Within rev-vdW-DF2, a 3-layer stack of H-MoTe2 in AbA BcB CbC stacking (stacking sequence read from the bottom up, capital letters denote anions) (remark: not checked against measurements) is found to have an interplanar spacing across the van der Waals gap between layers 1 and 2 from the bottom of 3.442 Å and an interplanar spacing across the van der Waals gap between layers 2 and 3 from the bottom of 3.403 Å.

a 5-layer stack of WSe2 in AbA BcB CbC BaB AbA stacking (stacking sequence read from the bottom up, capital letters denote anions) was studied in LDA (remark: not checked against measurements), where its interplanar spacing across the van der Waals gap between layers 1 and 2 from the bottom equals 3.081 Å, its interplanar spacing across the van der Waals gap between layers 2 and 3 from the bottom equals 3.073 Å, its interplanar spacing across the van der Waals gap between layers 3 and 4 from the bottom equals 3.090 Å and its interplanar spacing across the van der Waals gap between layers 4 and 5 from the bottom equals 3.064 Å.

Within rev-vdW-DF2, a 5-layer stack of WS2 in AbA BcB CaC BcB CbC stacking (stacking sequence read from the bottom up, capital letters denote anions) (remark: not checked against measurements) is found to have an interplanar spacing across the van der Waals gap between layers 1 and 2 from the bottom of 3.051 Å, an interplanar spacing across the van der Waals gap between layers 2 and 3 from the bottom of 3.050 Å, an interplanar spacing across the van der Waals gap between layers 3 and 4 from the bottom of 3.050 Å and an interplanar spacing across the van der Waals gap between layers 4 and 5 from the bottom of 3.056 Å.

Within LDA, a 3-layer stack of InSe in AbbA CaaC AbbA stacking (stacking sequence read from the bottom up, capital letters denote anions) (remark: not checked against measurements) is found to have an interplanar spacing across the van der Waals gap between layers 1 and 2 from the bottom of 2.873 Å and an interplanar spacing across the van der Waals gap between layers 2 and 3 from the bottom of 2.873 Å.

Within r2SCAN+rVV10, 5L MoS2 (AbA BcB AbA BaB AbA) (stacking sequence read from the bottom up, capital letters denote anions) is found to have an interplanar spacing across the van der Waals gap between layers 1 and 2 from the bottom of 3.098 Å, an interplanar spacing across the van der Waals gap between layers 2 and 3 from the bottom of 3.090 Å, an interplanar spacing across the van der Waals gap between layers 3 and 4 from the bottom of 3.111 Å and an interplanar spacing across the van der Waals gap between layers 4 and 5 from the bottom of 3.119 Å.

a stack of MoS2, MoS2 and WS2 (bottom to top) in AbA BaB CbC stacking (sites lettered from the bottom, anions in capitals, strained to a common lattice) was studied in optB86b-vdW (remark: not checked against measurements), where its interplanar spacing across the van der Waals gap between layers 1 and 2 from the bottom equals 3.056 Å and its interplanar spacing across the van der Waals gap between layers 2 and 3 from the bottom equals 3.053 Å.

Within LDA, a 3-layer stack of BN in Ab Bc Ab stacking (stacking sequence read from the bottom up, capital letters denote anions) (remark: not checked against measurements) is found to have an interplanar spacing across the van der Waals gap between layers 1 and 2 from the bottom of 3.226 Å and an interplanar spacing across the van der Waals gap between layers 2 and 3 from the bottom of 3.226 Å.

AbA/CaC/AcA/CbC-stacked 4-layer MoSe2 (stacking sequence read from the bottom up, capital letters denote anions) was studied in rev-vdW-DF2 (remark: not checked against measurements), where its interplanar spacing across the van der Waals gap between layers 1 and 2 from the bottom equals 3.156 Å, its interplanar spacing across the van der Waals gap between layers 2 and 3 from the bottom equals 3.166 Å and its interplanar spacing across the van der Waals gap between layers 3 and 4 from the bottom equals 3.156 Å.

a stack of α-In2Se3 (fourfold side up), α-In2Se3 (fourfold side down) and α-In2Se3 (fourfold side down) (bottom to top) in AcBbA BaAcB AbBcA stacking (stacking sequence read from the bottom up, capital letters denote anions) was studied in optB86b-vdW (remark: not checked against measurements; rough, as the gap is nearly or fully closed), where its interplanar spacing across the van der Waals gap between layers 1 and 2 from the bottom equals 3.080 Å and its interplanar spacing across the van der Waals gap between layers 2 and 3 from the bottom equals 2.987 Å.